Simulation summary

compound & case & method & remark & lower limit of log10 of the uptake rate on TiN(100) over that on SiO2 (150 °C) & lower limit of log10 of the uptake rate on TiN(100) over that on SiO2 (250 °C) & lower limit of log10 of the uptake rate on TiN(100) over that on SiO2 (350 °C) & upper limit of log10 of the uptake rate on TiN(100) over that on SiO2 (150 °C) & upper limit of log10 of the uptake rate on TiN(100) over that on SiO2 (250 °C) & upper limit of log10 of the uptake rate on TiN(100) over that on SiO2 (350 °C) \\
\hline
bare TiN(100) surface versus an amorphous SiO₂ surface with 4.1 OH per nm² & initial uptake of (1-ethyl-1,4-cyclohexadiene)(ethylbenzene)ruthenium after the inhibitor bis(dimethylamino)dimethylsilane (100 Pa; a layer with a one-molecule gap in each cell wherever it stays), precursor partial pressure 10 Pa & transition-state theory on optB88-vdW//r²SCAN+rVV10 (no better than guessing on published processes) & r2SCAN+rVV10 missed its lab check on sticking probabilities; first steps on ideal surfaces, not a film's selectivity; one patch of a glass that a learned potential made; the limits are for a further step that takes 1 s or no time; the reference surface relaxed to a lower form; the slab has a lower form; this approach missed its lab check on selectivity; uptake on SiO2 is rough; uptake on TiN(100) is rough & 0.0 & 10.7 & 4.5 & 16.3 & 17.0 & 12.1 \\